DFT results

crystal, symmetry, case, method, remark, "band gap (from the highest filled to the lowest empty level, so zero if the guest adds carriers, at r2SCAN's highest stress) [eV]"
Si, "Fd-3m, cubic", "periodically ordered alloy containing 1 Sn_Si per 16 Si lattice sites, F-43m Si15Sn cell, zero net charge, [111] tensile loading, transverse and shear stresses relaxed", HSE06 on r2SCAN geometries, on a coarse k-mesh that may miss the band edges, 0.00